Calculated properties

a-InGaZnO4 cooled at a rate of 3 × 10¹² K/s, Ga atom (bonded to 4 O; 2.75 Å from the defect) at interstitial H (charge -1; as H on metal; nearest metals Zn at 1.8 Å, In at 2.0 Å, In at 2.4 Å, Ga at 2.7 Å and Ga at 2.7 Å) by r2SCAN (remark: not checked against measurements; a learned potential made the glass; usually not the lowest form at this charge; without the cell's charged background, about 0.2 eV higher per unit of positive charge; with the core hole its sign may differ) -> Ga 1s binding energy shift without final-state effects, relative to the Ga average in the defect-free film -0.01 eV, defect-induced initial-state shift in the Ga 1s binding energy of the same atom -0.18 eV